Calculated properties

| crystal | space group | theory | result |
|---|---|---|---|
| orthorhombic NbW$_{14}$Mo | Cmmm | DFT (r2SCAN) | average Bader volume per Nb atom 13.3 Å³; average Bader volume per W atom 16.3 Å³; average Bader volume per Mo atom 15.1 Å³ |
| h-MgO | P6$_3$/mmc | DFT (r2SCAN) | average Bader volume per Mg atom 4.8 Å³; average Bader volume per O atom 17.2 Å³ |
| Ni2ZrGe | Cmcm | DFT (r2SCAN) | average Bader volume per Ni atom 14.0 Å³; average Bader volume per Zr atom 13.5 Å³; average Bader volume per Ge atom 15.6 Å³ |
| monoclinic Y$_2$Cr$_4$Zn$_3$C$_3$ | C2/c | DFT (r2SCAN) | average Bader volume per Y atom 14.2 Å³; average Bader volume per Cr atom 11.0 Å³; average Bader volume per Zn atom 18.7 Å³; average Bader volume per C atom 11.8 Å³ |
| rhombohedral Na$_3$PSe$_3$S | R3c | DFT (r2SCAN) | average Bader volume per Na atom 10.2 Å³; average Bader volume per P atom 13.5 Å³; average Bader volume per Se atom 37.7 Å³; average Bader volume per S atom 33.1 Å³ |
| tetragonal MoPt$_9$In$_2$ | P4/mmm | DFT (r2SCAN) | average Bader volume per Mo atom 12.1 Å³; average Bader volume per Pt atom 16.9 Å³; average Bader volume per In atom 12.9 Å³ |
| monoclinic C$_6$H$_4$CsNO$_3$ | P2$_1$/c | r²SCAN+rVV10 | average Bader volume per Cs atom 34.5 Å³; average Bader volume per C atom 9.2 Å³; average Bader volume per O atom 17.7 Å³; average Bader volume per N atom 13.6 Å³; average Bader volume per H atom 5.2 Å³ |
| monoclinic Mn$_5$O$_8$ | C2/m | r²SCAN+U | average Bader volume per Mn atom 8.2 Å³; average Bader volume per O atom 11.9 Å³ |
| orthorhombic NiSiSe | Pca2$_1$ | DFT (r2SCAN) | average Bader volume per Ni atom 12.8 Å³; average Bader volume per Si atom 13.1 Å³; average Bader volume per Se atom 20.2 Å³ |
| La4Ga2Sn5 | P2/m | DFT (r2SCAN) | average Bader volume per La atom 25.1 Å³; average Bader volume per Ga atom 24.4 Å³; average Bader volume per Sn atom 33.0 Å³ |
| orthorhombic Ti$_6$Pd$_5$Au | Immm | DFT (r2SCAN) | average Bader volume per Ti atom 10.9 Å³; average Bader volume per Pd atom 20.0 Å³; average Bader volume per Au atom 22.5 Å³ |
| triclinic Y$_3$AgO$_6$ | P$\bar{1}$ | DFT (r2SCAN) | average Bader volume per Ag atom 15.3 Å³; average Bader volume per Y atom 12.3 Å³; average Bader volume per O atom 13.8 Å³ |